Within optB88-vdW, C2CrN4Nb4V (space group No. 8) (biaxial ε_∥ = +1.5%, (100) plane) is found to have an electronic density of states near the Fermi level (within about 0.4 eV) of 0.408 states/eV per atom. Within HSE06+D3, InSe (space group No. 8) is found to have an atomic volume of 30.1 Å3/atom. Within r²SCAN, GeRu4SnZn2 (space group No. 123) is found to have a D_calc of 10.67 g/cm³, a mean NN distance of 2.614 Å, a lattice constant a of 4.293 Å, a lattice constant c of 6.132 Å and a ⟨d_NN⟩ (Sn site, 8-fold coordination) of 2.687 Å. Within TM, Zr2TaNbO8F2 (space group P2) is found to have a formation energy of -3.18 eV per atom.